DFT results

HSE06 hybrid DFT run on w-aluminum nitride, Sc atom occupying an Al lattice site neighboring a N self-interstitial, charge 0, spin 1/2, about Cs symmetry, nucleus: Al with 4 N at 1.87 to 1.90 Å, 4.49 Å from the atom with the most spin, mean of 2 alike finished: aluminum-27 nuclear quadrupole coupling eQV_zz/h = 2.14 MHz, EFG asymmetry (Vxx − Vyy)/Vzz = 0.18, Voronoi spin population of the atom = 0.005 electrons, atomic s spin population ρs (PAW sphere) = 0.002 electrons, p-orbital spin population in the atom's PAW sphere = 0.003 electrons, d-projected spin magnetization within the atom's PAW sphere = 0.001 electrons
r²SCAN on HSE06 geometries run on α-Al2O3 [R-3c], Ge on Al's site next to Zn on Al's site, charge -1, spin 1/2, about C3 symmetry, nucleus: Al with 6 O at 1.83 to 2.00 Å, 3.46 Å from the atom with the most spin, mean of 3 alike (remark: this charge is never the stable one) finished: aluminum-27 nuclear quadrupole coupling eQV_zz/h = 2.16 MHz, Voronoi spin population of the atom = 0.002 electrons